Relaxed structures from a DFT study of interstitial Ni at the In core of the 90° Shockley partial in InP (F-43m)

They can include metastable forms and reference structures, such as a clean host or a free molecule. Learned potentials proposed many of the starting structures, and made any amorphous part.

The defect in the dipole's cell (In288NiP288, charge +1, net moment 1 μB), relaxed in r2SCAN:
577
Lattice="20.4103 -20.5032 0.021 22.9027 20.5032 -0.0398 0 0 16.707" pbc="T T T"
P 11.413 -10.668 0.024
P 18.669 -10.673 0.009
P 25.867 -10.65 0.004
In 13.834 -9.791 0.008
In 21.083 -9.82 0.006
In 28.271 -9.821 0.004
P 21.132 -7.259 0.004
P 28.299 -7.266 0.006
In 8.936 -6.391 0.009
In 16.328 -6.396 0.005
In 23.541 -6.393 0.002
In 30.698 -6.429 0.026
P 30.779 -3.863 0.009
P 37.689 -3.929 -0.003
P 8.831 -3.837 0.001
P 16.474 -3.838 -0.002
In 8.089 0.391 -0.002
P 36.874 2.936 -0.01
P 7.879 2.966 -0.005
P 22.063 2.992 -0.013
In 10.224 3.874 0.014
In 17.366 3.903 -0.013
In 24.483 3.868 -0.014
P 10.246 6.421 -0.006
P 17.429 6.443 0.004
P 24.592 6.421 -0.007
P 31.879 6.361 0.038
In 12.645 7.244 -0.002
In 19.824 7.284 -0.005
In 27.013 7.264 -0.002
In 34.303 7.251 -0.007
P 12.64 9.784 0
P 19.832 9.833 0.003
P 27.044 9.824 -0.008
In 15.034 10.626 0.037
In 22.229 10.694 -0.01
In 29.464 10.675 0.006
P 29.427 13.236 -0.016
P 22.175 13.25 -0.018
In 17.386 14.026 -0.004
In 24.579 14.103 -0.025
In 11.252 -2.96 0.076
In 31.864 3.782 0.111
P 15 13.173 0.09
In 33.182 -3.085 0.286
P 10.444 -0.528 0.413
P 33.931 -0.614 0.896
P 36.004 -0.627 1.74
P 12.748 -3.754 2.044
P 30.047 -0.496 2.004
P 15.715 -0.403 1.985
In 18.16 0.434 2.046
In 25.387 0.449 1.99
In 40.861 0.447 2.026
In 23.221 17.516 2.042
P 22.865 20.067 2.017
P 17.619 -17.508 2.085
In 20.027 -16.647 2.086
P 19.906 -14.093 2.092
P 27.066 -14.061 2.08
In 15.025 -13.266 2.099
In 22.311 -13.238 2.09
P 15.03 -10.685 2.099
P 22.28 -10.681 2.091
P 29.44 -10.678 2.093
In 31.85 -9.893 2.096
In 10.207 -9.777 2.118
In 17.458 -9.824 2.1
In 24.677 -9.814 2.093
P 31.839 -7.358 2.096
P 17.513 -7.255 2.104
P 24.715 -7.26 2.088
P 10.221 -7.19 2.101
In 19.941 -6.404 2.094
In 27.115 -6.419 2.088
In 12.667 -6.337 2.078
P 27.224 -3.861 2.075
P 5.191 -3.842 2.098
P 20.094 -3.843 2.093
In 36.512 -3.139 2.1
In 22.52 -2.967 2.077
In 29.62 -3.037 2.093
In 7.599 -2.921 2.099
In 15.253 -2.938 2.058
P 6.982 -0.424 2.12
P 22.945 -0.428 2.056
In 4.601 0.425 2.064
P 4.351 2.982 2.067
P 11.406 3.027 2.106
P 18.477 2.982 2.078
P 25.702 2.995 2.061
In 35.541 3.72 2.078
In 28.158 3.826 2.071
In 6.714 3.896 2.056
In 13.793 3.876 2.081
In 20.883 3.851 2.077
P 35.503 6.317 2.069
P 13.824 6.424 2.093
P 20.991 6.407 2.085
P 28.236 6.392 2.081
In 30.671 7.235 2.132
In 9.046 7.285 2.063
In 16.225 7.25 2.095
In 23.394 7.276 2.083
P 16.234 9.797 2.118
P 23.424 9.834 2.081
P 30.697 9.817 2.096
In 18.625 10.659 2.093
In 25.835 10.688 2.08
P 18.579 13.212 2.094
P 25.794 13.247 2.068
In 20.965 14.087 2.074
In 28.207 14.107 2.073
P 20.834 16.644 2.054
In 34.221 -6.537 2.224
P 33.03 2.885 2.248
P 34.164 -3.999 2.407
In 32.351 0.416 2.645
In 10.808 0.589 2.679
P 39.574 -0.433 4.046
In 28.827 0.43 4.038
In 37.09 0.428 3.987
In 8.341 0.612 4.044
P 26.441 -0.439 4.128
In 21.745 0.44 4.145
P 36.847 2.971 4.147
In 39.285 3.84 4.127
In 10.228 4.007 4.127
P 24.43 16.648 4.137
In 19.637 17.53 4.131
P 21.211 -17.517 4.179
In 23.604 -16.651 4.182
P 16.271 -14.102 4.182
P 23.494 -14.099 4.183
In 18.691 -13.245 4.18
In 25.884 -13.236 4.18
P 11.416 -10.686 4.198
P 18.671 -10.684 4.182
P 25.845 -10.688 4.181
In 28.241 -9.862 4.181
In 13.833 -9.788 4.188
In 21.085 -9.829 4.18
P 21.136 -7.27 4.177
P 28.244 -7.323 4.179
P 13.864 -7.205 4.189
In 30.657 -6.588 4.191
In 16.306 -6.363 4.184
In 23.54 -6.4 4.175
In 9.016 -6.259 4.187
P 30.639 -4.066 4.165
P 37.702 -3.9 4.202
P 16.423 -3.789 4.182
P 23.682 -3.844 4.165
P 9.038 -3.644 4.168
In 3.929 -2.993 4.177
In 11.606 -2.984 4.209
In 18.896 -2.963 4.172
In 26.088 -2.985 4.161
P 3.507 -0.453 4.175
P 19.291 -0.42 4.17
In 1.11 0.436 4.158
In 14.783 0.457 4.172
P 29.351 2.948 4.182
P 14.932 3.005 4.173
P 22.069 2.989 4.159
P 7.859 3.131 4.169
In 17.332 3.852 4.176
In 24.493 3.857 4.151
P 31.873 6.349 4.243
P 17.403 6.403 4.185
P 24.606 6.419 4.163
P 10.244 6.528 4.175
In 34.305 7.23 4.165
In 12.654 7.298 4.169
In 19.802 7.259 4.174
In 27.026 7.279 4.165
P 12.639 9.834 4.179
P 19.822 9.811 4.178
P 27.071 9.848 4.164
In 15.049 10.621 4.213
In 22.218 10.681 4.17
In 29.493 10.725 4.176
P 22.168 13.237 4.162
P 29.497 13.308 4.156
In 17.392 14.048 4.188
In 24.569 14.093 4.155
P 12.424 -0.525 4.264
In 31.846 3.77 4.332
P 15.024 13.158 4.265
In 32.926 -3.122 4.486
P 32.254 -0.633 5.122
P 30.176 -0.63 5.945
P 36.127 -0.497 6.134
P 7.187 -0.371 6.142
In 40.811 0.437 6.147
P 20.099 -3.842 6.249
In 29.582 -3.122 6.238
In 7.637 -2.911 6.24
P 22.918 -0.428 6.236
In 4.745 0.439 6.207
In 25.336 0.461 6.234
P 4.379 2.986 6.245
P 11.412 3.111 6.23
In 28.12 3.854 6.242
P 25.807 13.256 6.24
In 20.969 14.098 6.248
In 28.222 14.122 6.238
P 20.831 16.656 6.223
In 23.219 17.524 6.222
P 22.839 20.072 6.196
P 17.592 -17.514 6.262
In 20.009 -16.657 6.266
P 19.895 -14.1 6.272
P 27.069 -14.036 6.287
In 15.07 -13.227 6.275
In 22.301 -13.245 6.274
P 15.051 -10.66 6.274
P 22.271 -10.688 6.272
P 29.442 -10.651 6.281
In 31.852 -9.869 6.294
In 10.209 -9.779 6.283
In 17.474 -9.811 6.268
In 24.668 -9.823 6.268
P 24.703 -7.271 6.266
P 31.843 -7.33 6.302
P 10.221 -7.19 6.278
P 17.523 -7.248 6.259
In 12.67 -6.352 6.309
In 19.949 -6.4 6.261
In 27.105 -6.447 6.271
P 27.189 -3.894 6.261
P 5.22 -3.819 6.255
In 22.523 -2.97 6.253
In 36.506 -3.045 6.275
In 15.256 -2.915 6.304
In 18.153 0.437 6.302
In 11.472 0.601 6.274
P 18.49 2.983 6.264
P 25.677 3.004 6.25
In 35.636 3.843 6.277
In 6.729 3.926 6.272
In 13.829 3.917 6.27
In 20.895 3.851 6.252
P 20.998 6.41 6.259
P 28.224 6.414 6.262
P 35.554 6.403 6.255
P 13.831 6.454 6.254
In 9.044 7.316 6.267
In 16.237 7.263 6.28
In 23.402 7.276 6.251
In 30.656 7.261 6.306
P 16.239 9.807 6.302
P 23.433 9.836 6.255
P 30.693 9.835 6.271
In 18.634 10.656 6.268
In 25.844 10.693 6.251
P 18.59 13.206 6.267
In 34.235 -6.523 6.369
P 12.758 -3.772 6.353
P 15.701 -0.377 6.385
P 33.216 2.94 6.429
P 34.189 -3.981 6.484
In 33.845 0.465 6.817
P 10.468 -0.528 8.248
P 26.64 -0.43 8.241
In 29.128 0.438 8.183
In 37.36 0.407 8.172
P 21.218 -17.522 8.348
P 23.692 -3.834 8.342
In 11.282 -2.994 8.34
In 18.93 -2.986 8.35
In 26.1 -2.957 8.341
P 19.365 -0.452 8.343
P 39.746 -0.451 8.28
P 3.625 -0.415 8.343
In 1.169 0.431 8.316
In 21.769 0.446 8.327
P 36.874 2.938 8.347
P 7.917 3.028 8.334
P 22.067 2.994 8.346
P 29.387 2.979 8.307
In 24.486 3.87 8.34
In 39.288 3.855 8.327
P 24.594 6.425 8.347
P 10.247 6.474 8.338
In 34.302 7.248 8.347
In 12.651 7.274 8.348
P 12.645 9.809 8.35
P 27.047 9.83 8.346
In 22.237 10.703 8.344
P 29.431 13.246 8.336
P 22.186 13.26 8.336
In 24.591 14.116 8.329
P 24.464 16.674 8.307
In 19.639 17.498 8.32
In 23.61 -16.657 8.355
P 16.275 -14.09 8.37
P 23.506 -14.097 8.359
In 18.695 -13.236 8.364
In 25.881 -13.186 8.364
P 11.412 -10.672 8.377
P 18.67 -10.674 8.361
P 25.865 -10.64 8.361
In 13.84 -9.811 8.374
In 21.085 -9.821 8.36
In 28.268 -9.807 8.37
P 21.134 -7.26 8.354
P 28.298 -7.255 8.365
P 13.895 -7.241 8.376
In 8.94 -6.382 8.369
In 16.332 -6.398 8.358
In 23.543 -6.395 8.354
In 30.699 -6.425 8.379
P 30.778 -3.86 8.362
P 37.692 -3.924 8.352
P 8.843 -3.824 8.358
P 16.482 -3.841 8.351
In 3.972 -2.964 8.351
In 8.105 0.465 8.358
P 14.996 3.112 8.358
In 10.273 3.94 8.351
In 17.378 3.907 8.355
P 17.44 6.449 8.364
P 31.878 6.36 8.391
In 19.833 7.29 8.351
In 27.015 7.269 8.352
P 19.841 9.84 8.358
In 15.041 10.639 8.391
In 29.466 10.682 8.36
P 15.004 13.184 8.444
In 17.391 14.033 8.35
In 14.51 0.599 8.482
In 31.863 3.781 8.463
In 33.181 -3.083 8.64
P 33.928 -0.613 9.25
In 12.042 0.573 9.902
P 36 -0.626 10.093
In 25.411 0.451 10.331
P 17.628 -17.506 10.44
In 20.038 -16.648 10.443
P 19.91 -14.093 10.447
P 27.074 -14.046 10.436
In 22.315 -13.239 10.448
P 22.281 -10.681 10.446
P 24.714 -7.257 10.444
In 19.944 -6.409 10.446
In 27.115 -6.415 10.449
In 12.67 -6.295 10.427
P 20.103 -3.85 10.443
P 27.222 -3.857 10.431
P 12.749 -3.707 10.378
In 22.527 -2.968 10.429
In 29.619 -3.035 10.448
In 15.277 -2.923 10.415
P 30.043 -0.494 10.356
P 15.848 -0.42 10.422
P 22.98 -0.432 10.384
In 18.244 0.432 10.441
In 40.878 0.451 10.377
P 4.38 2.975 10.418
P 11.44 3.042 10.399
P 18.493 2.986 10.445
P 25.711 2.999 10.413
In 35.539 3.721 10.432
In 28.164 3.83 10.423
In 6.729 3.914 10.407
In 20.892 3.858 10.438
In 13.798 3.96 10.43
P 35.502 6.318 10.424
P 21 6.414 10.441
P 28.24 6.397 10.434
P 13.842 6.489 10.446
In 9.057 7.29 10.43
In 23.401 7.285 10.438
P 23.433 9.844 10.435
P 30.702 9.824 10.449
In 18.637 10.672 10.448
In 25.844 10.703 10.434
P 18.587 13.224 10.447
P 25.81 13.265 10.422
In 20.974 14.096 10.428
In 28.226 14.132 10.428
P 20.845 16.652 10.407
In 23.233 17.522 10.396
P 22.888 20.072 10.367
In 15.023 -13.265 10.46
P 15.031 -10.685 10.469
P 29.444 -10.674 10.452
In 31.851 -9.885 10.451
In 10.212 -9.767 10.469
In 17.459 -9.829 10.452
In 24.677 -9.812 10.453
P 31.839 -7.35 10.451
P 17.518 -7.263 10.454
P 10.23 -7.18 10.454
P 5.223 -3.811 10.45
In 36.511 -3.137 10.454
In 7.636 -2.891 10.47
In 4.81 0.431 10.465
In 30.674 7.242 10.484
In 16.249 7.276 10.452
P 16.245 9.819 10.472
In 34.222 -6.533 10.578
P 7.27 -0.35 10.593
P 33.029 2.885 10.602
P 34.163 -3.996 10.762
In 32.347 0.417 10.999
P 12.176 -0.346 12.313
In 37.087 0.429 12.336
P 39.569 -0.434 12.385
In 28.829 0.432 12.393
P 21.229 -17.516 12.532
In 23.627 -16.658 12.535
P 16.272 -14.103 12.538
P 23.502 -14.104 12.537
In 18.692 -13.245 12.533
In 25.892 -13.24 12.54
P 18.672 -10.684 12.536
P 25.848 -10.69 12.539
In 28.246 -9.869 12.545
In 13.825 -9.758 12.546
In 21.085 -9.829 12.534
P 21.135 -7.269 12.532
P 28.244 -7.328 12.538
P 13.853 -7.167 12.547
In 30.656 -6.589 12.548
In 16.311 -6.375 12.533
In 23.539 -6.397 12.531
In 9.023 -6.252 12.541
P 30.637 -4.066 12.521
P 16.437 -3.814 12.53
P 23.683 -3.841 12.521
P 9.044 -3.65 12.528
In 3.943 -2.987 12.53
In 18.906 -2.973 12.524
In 26.089 -2.979 12.517
In 11.578 -2.841 12.511
P 3.566 -0.443 12.505
P 19.427 -0.45 12.506
P 26.443 -0.433 12.484
In 1.154 0.439 12.494
In 14.661 0.4 12.519
In 21.838 0.443 12.492
P 14.901 2.976 12.507
P 22.09 2.996 12.514
P 29.354 2.952 12.536
P 36.847 2.972 12.499
P 7.843 3.076 12.5
In 17.296 3.834 12.526
In 39.286 3.84 12.48
In 10.209 3.916 12.47
In 24.507 3.865 12.504
P 17.403 6.392 12.538
P 24.613 6.426 12.517
P 10.264 6.461 12.508
In 34.306 7.237 12.518
In 12.649 7.306 12.528
In 19.799 7.255 12.527
In 27.033 7.285 12.519
P 12.634 9.839 12.534
P 19.824 9.811 12.531
P 27.075 9.854 12.517
In 22.22 10.683 12.523
In 29.496 10.732 12.528
P 22.173 13.24 12.515
P 29.502 13.313 12.51
In 17.391 14.049 12.541
In 24.575 14.098 12.508
P 24.442 16.654 12.489
In 19.637 17.53 12.481
P 11.416 -10.678 12.55
P 37.702 -3.899 12.555
In 8.707 0.606 12.644
P 31.876 6.354 12.596
In 15.046 10.622 12.567
P 15.023 13.159 12.619
In 31.848 3.774 12.685
In 32.924 -3.122 12.842
Ni 11.144 1.22 13.325
P 32.252 -0.633 13.478
P 30.174 -0.629 14.302
P 36.126 -0.499 14.484
P 7.176 -0.407 14.51
In 40.803 0.435 14.482
P 22.826 20.067 14.505
P 17.593 -17.515 14.611
In 20.01 -16.656 14.612
P 19.895 -14.1 14.624
P 27.08 -14.059 14.639
In 15.067 -13.219 14.626
In 22.302 -13.245 14.622
P 15.048 -10.651 14.623
P 22.271 -10.687 14.625
P 29.45 -10.692 14.632
In 10.216 -9.765 14.636
In 17.475 -9.811 14.623
In 24.668 -9.824 14.622
P 24.702 -7.27 14.621
P 10.231 -7.175 14.63
P 17.523 -7.25 14.616
In 19.948 -6.402 14.618
In 27.104 -6.446 14.626
P 27.187 -3.892 14.616
P 5.209 -3.834 14.613
P 20.102 -3.845 14.608
In 29.581 -3.122 14.593
In 22.525 -2.967 14.61
In 36.504 -3.047 14.627
In 7.624 -2.929 14.591
In 15.264 -2.928 14.64
P 15.861 -0.429 14.596
P 22.942 -0.428 14.612
In 4.749 0.43 14.58
In 18.262 0.431 14.58
In 25.353 0.465 14.6
P 4.388 2.979 14.605
P 11.369 3.033 14.601
P 18.492 2.985 14.605
P 25.685 3.008 14.606
In 35.635 3.845 14.63
In 6.75 3.898 14.615
In 13.769 3.907 14.579
In 20.895 3.854 14.597
In 28.126 3.858 14.597
P 13.824 6.447 14.604
P 20.998 6.411 14.612
P 28.229 6.418 14.615
P 35.553 6.406 14.608
In 9.067 7.263 14.608
In 16.228 7.257 14.624
In 23.403 7.275 14.604
P 23.43 9.834 14.609
P 30.699 9.842 14.623
In 18.629 10.653 14.619
In 25.842 10.689 14.605
P 18.587 13.202 14.619
P 25.802 13.25 14.595
In 20.966 14.095 14.599
In 28.217 14.112 14.592
P 20.828 16.652 14.574
In 23.216 17.52 14.571
In 31.849 -9.878 14.654
P 31.841 -7.338 14.659
In 34.232 -6.528 14.723
In 12.657 -6.252 14.651
P 12.714 -3.641 14.7
In 30.661 7.268 14.66
P 16.235 9.802 14.654
P 34.188 -3.984 14.838
P 33.216 2.941 14.783
In 33.845 0.465 15.17
In 12.071 0.552 15.553
In 29.126 0.439 16.544
In 37.36 0.404 16.521
P 39.747 -0.452 16.624
P 3.518 -0.445 16.643
P 26.638 -0.428 16.612
In 1.095 0.428 16.645
In 14.64 0.593 16.584
P 21.208 -17.52 16.698
In 23.602 -16.654 16.7
P 16.275 -14.09 16.717
P 23.503 -14.095 16.708
In 18.694 -13.235 16.715
In 25.885 -13.198 16.709
P 13.882 -7.214 16.704
P 23.69 -3.832 16.7
In 3.951 -2.983 16.702
In 18.925 -2.985 16.7
In 26.098 -2.956 16.697
P 19.354 -0.45 16.697
In 21.763 0.445 16.691
P 29.387 2.979 16.664
P 14.974 3.116 16.68
In 39.287 3.854 16.675
P 24.444 16.659 16.661
In 19.635 17.494 16.671
